Q: What does r2SCAN give for yttrium–gadolinium co-doped tetragonal Hf<sub>0.5</sub>Zr<sub>0.5</sub>O<sub>2</sub> (P42/nmc), on 3.12% and 3.12% of cation sites respectively, with 1.56% of O sites vacant as compensation (fully relaxed Hf<sub>15</sub>Zr<sub>15</sub>YGdO<sub>63</sub> supercell, one special quasi-random structure) (remark: not checked against measurements)?
A: The mean high-frequency relative permittivity is 4.86.

Task: estimate the r²SCAN-D4//ωB97X-D3(BJ) result for cleavage of the GeH<sub>2</sub>–vinyl bond upon electron attachment to the isolated molecule to give GeH<sub>2</sub> and the C<sub>2</sub>H<sub>3</sub>⁻ anion (remark: not checked against measurements).
Answer: thermochemical onset at 0 K 2.15 eV

Q: What does PBEsol on HSE06 geometries give for the As<sub>Si</sub>–B<sub>Si</sub> center in alpha-quartz silica (charge +1, spin 1/2, about C1 symmetry, nucleus: Si with 4 O at 1.59 to 1.70 Å, 1.7 Å from the atom with the most spin) (remark: HSE06, which gave the structure, may spread the hole too far)?
A: The net unpaired spin inside the atomic Voronoi polyhedron is -0.003 electrons.

Q: What does r²SCAN+rVV10//rev-vdW-DF2 give for CHOH adsorbed on the Mo(110) surface precovered with 10.7 × 10^14 O atoms/cm² (1.12 nm² of surface per periodic cell) (remark: the same calculation in rev-vdW-DF2 missed its lab check on clean surfaces; an adsorbed state may be short-lived; the layer has a lower arrangement that the search missed)?
A: The change in adsorption energy relative to the clean surface (positive = weaker binding) is 0.18 eV.

Task: estimate the binary-encounter-Bethe (BEB) theory on Hartree-Fock orbitals with an ωB97M-V threshold result for gaseous GeH2Et (name: ethyldihydridogermanium) (remark: not checked against measurements).
Answer: total electron-impact ionization cross section Q<sub>ion</sub>(8 eV) 0.0105 Å², total electron-impact ionization cross section Q<sub>ion</sub>(10 eV) 0.366 Å², total electron-impact ionization cross section Q<sub>ion</sub>(12 eV) 0.763 Å², total electron-impact ionization cross section Q<sub>ion</sub>(15 eV) 1.91 Å², total electron-impact ionization cross section Q<sub>ion</sub>(20 eV) 4.23 Å² and total electron-impact ionization cross section Q<sub>ion</sub>(30 eV) 7.46 Å²

Task: estimate the r²SCAN with HSE06 band edges + a hydrogenic model with r²SCAN's band mass result for Bi on C's site in 3C-SiC (space group F-43m) (in the growth that favours it most, with chemical potentials relative to the elements of 0 eV for Bi and -0.59 eV for C) (remark: not converged with the cell's size; not checked against measurements).
Answer: defect formation energy at the valence band maximum (q = 0) 8.87 eV

Q: What does RPBE//r²SCAN+rVV10 give for the reaction Al(OCH3)* + F* + CH3OH(g) → Al(OCH3)2* + HF(g) at a top Al atom (originally bonded to 4 F and 2 O) on a-AlOF (1.39 nm² cell of a rebuilt version of the surface) (remark: not checked against measurements; one site of one small amorphous model)?
A: The reaction energy for uptake of the ligand is 0.17 eV.

Q: What does r2SCAN give for an O atom (neighbours In at 2.05 Å (which has 5 O), Zn at 2.09 Å (5 O), In at 2.11 Å (5 O), In at 2.45 Å (6 O)) in amorphous InGaZnO<sub>4</sub> cooled from the melt at 270 K/ps (pristine structure from quench run 6) (remark: not checked against measurements; a learned potential made the glass)?
A: The initial-state O 1s core-level shift (CLS) from the mean O binding energy in the defect-free film is -0.27 eV.

Task: estimate the RPBE//rev-vdW-DF2 result for c-CH<sub>2</sub>CH<sub>2</sub>CH<sub>2</sub>CH<sub>2</sub>CH<sub>2</sub>CH<sub>2</sub>CH<sub>2</sub>CH/Rh(211) (remark: the same calculation in rev-vdW-DF2 missed its lab check).
Answer: formation energy (reference species: CH<sub>4</sub>(g), H<sub>2</sub>(g)) 7.67 eV

Task: estimate the rev-vdW-DF2 result for Cu(acac)2 adsorbed on Al-terminated θ-CuAl2(001) precovered with 2.7 C2H5 per nm² (1.83 nm² cell, acac: acetylacetonate) (remark: the surface itself rearranges; a bond is so stretched that an adsorbate may be little more than its pieces; it may split as it lands).
Answer: adsorbate net charge from Bader charge analysis -3.46 e, adsorption-induced work function change -0.63 eV and highest unscaled harmonic adsorbate frequency ω<sub>max</sub> 3100 cm⁻¹

Q: What does LAK with a full core hole on r²SCAN geometries give for an O atom (neighbours Zn at 1.93 Å (which has 4 O), Zn at 2.06 Å (4 O), Zn at 2.07 Å (4 O), In at 2.18 Å (5 O); 2.58 Å from the defect) at an O vacancy (charge +2; the missing O was bonded to 2 In and 2 Zn; nearest metals In at 2.2 Å, Zn at 2.3 Å, Zn at 2.4 Å, In at 2.5 Å and In at 3.4 Å) in amorphous oxide with a metal composition of In:Ga:Zn = 4:2:3 (convolved with a 1 eV broadening function, energies calibrated on the observed peak of ZnO) (remark: not checked against measurements; a learned potential made the glass)?
A: The O K-edge XAS peak cross-section (1st of 2 peaks) is 0.99 Mb and the absolute height of the 2nd of 2 peaks in the oxygen K-edge absorption spectrum is 0.72 Mb.

Q: What does harmonic transition-state theory on optB88-vdW//rev-vdW-DF2 give for Ta(NH<sub>3</sub>)I<sub>4</sub>* → Ta(NH<sub>2</sub>)(HI)I<sub>3</sub>* on the N-terminated ε-TaN(10-11) surface (remark: the same calculation in rev-vdW-DF2 missed its lab check on barriers; only an estimate, as no saddle converged)?
A: The log10 k<sub>fwd</sub> (s⁻¹) at 200 °C is -5.6, the log10 k<sub>fwd</sub> (s⁻¹) at 300 °C is -2.3, the log10 k<sub>fwd</sub> (s⁻¹) at 400 °C is 0.0 and the log10 of the reverse rate coefficient in s⁻¹ at 300 °C is 5.8.

Task: estimate the r²SCAN+rVV10 result for rutile TiO2 with 4 Ga for Ti and 2 O vacancies in 8 formula units (lowest arrangement found, stress-free, space group P1) (remark: not checked against measurements; the rutile cell is probably only metastable).
Answer: calculated E<sub>gap</sub> 2.71 eV

Task: estimate the PBEsol result for the band of the bend of NH bonded to three Al (2 modes per cell) at the reacting site after the step N2H4(g) → N2H3* + H* (at two bonded surface atoms (bare Al and bare N)) on clean AlN(10-10) (cell covering 1.2 square nanometres) (remark: not checked against measurements; the product may have lower forms; rough, from few k-points).
Answer: IR band intensity per simulation cell (sum over both field directions parallel to the surface) 480 km/mol

Q: What does optB88-vdW//rev-vdW-DF2 give for an adlayer of HfCp on Hf/N-terminated HfN(100) (1.03 nm² of surface per periodic cell) (remark: not checked against measurements; the program warned about an electronic state)?
A: The E<sub>f</sub> per adsorbate at 4.9 nm⁻² (average, referenced to Hf(s), CH<sub>4</sub>(g) and H<sub>2</sub>(g)) is 4.47 eV.

Q: What does HSE06 on r²SCAN geometries give for an O atom (bonded to 3 In; 2.42 Å from the defect) at interstitial H (charge -1; as H on metal; nearest metals In at 1.9 Å, In at 1.9 Å, In at 2.6 Å, In at 2.6 Å and In at 3.8 Å) in a-In<sub>2</sub>O<sub>3</sub> (remark: such values missed their lab check; a learned potential made the glass; usually not the lowest form at this charge)?
A: The C_Q (e²qQ/h) of ¹⁷O is 4.65 MHz.